(110)-oriented Ca2AuGa surface in Amm2, 9.1 Å slab by r2SCAN+D3(BJ)-ATM+SOC → work function φ 3.18 eV